DFT results

| formula | case | functional | remark | oxygen-17 quadrupolar coupling C_Q [MHz] |
|---|---|---|---|---|
| a-InGaZnO4 at a low density of 5.53 g/cm³ | O atom (bonded to 2 Ga and 1 Zn at 1.86 to 2.00 Å), quenched structure 2, no defects | LAK on r²SCAN geometries | such values missed their lab check; a learned potential made the glass | 4.09 |